Simulation summary

With PBEsol, we obtain for CaPdGeSi2 (space group I4mm) a V/N of 18.1 Å³/atom.